Within GGA-PBEsol, PtCo2Hf2 (space group #127) is found to have a formation energy of -0.6 eV per atom.
TiB12 (space group #225) was studied in GGA-PBEsol, where its formation energy equals -0.1 eV per atom.
Within r2SCAN+SOC, In3LaMg4 (space group #123) is found to have a formation energy of -0.3 eV per atom.
Within HSE, ScTlF6 (space group R-3) (remark: doubtful: it includes the strain energy of another functional's geometry) is found to have a formation energy of -3.0 eV per atom.
Y2AsBi (space group #123) was studied in HSE (remark: doubtful: it includes the strain energy of another functional's geometry), where its formation energy equals -1.4 eV per atom.
Within HSE, Zn3Cr (space group #139) is found to have a formation energy of 0.0 eV per atom.
Within r²SCAN, SrHgGeSe4 (space group Ama2) is found to have a formation energy of -0.9 eV per atom.
ZnCo2Mn (space group #225) was studied in HSE (remark: doubtful), where its formation energy equals -0.1 eV per atom.
Within HSE, SrLi2GeSe4 (space group #121) is found to have a formation energy of -1.3 eV per atom.
AlPd3 (space group #225) was studied in GGA-PBEsol, where its formation energy equals -0.6 eV per atom.
Within MACE-MPA-0 (machine-learned potential), Mn8VW3 (space group #156) is found to have a formation energy of -0.2 eV per atom.
Within HSE, NiFePt10 (space group #10) (remark: not the ground state; doubtful) is found to have a formation energy of -0.2 eV per atom.